Within r2SCAN, Sr₅Mo₂N₇ in P1̄, No. 2 is found to have an electronic permittivity of 5.32, a lowest optical vibration at Γ of 73 cm⁻¹, a highest vibration at Γ, with the longitudinal shift of 870 cm⁻¹, a lowest polar vibration of 73 cm⁻¹ and a static birefringence of 0.788.

Within DD-r²SCANH with spin-orbit coupling, CrVO4-type InVO₄ is found to have a calculated band gap of 5.9 eV.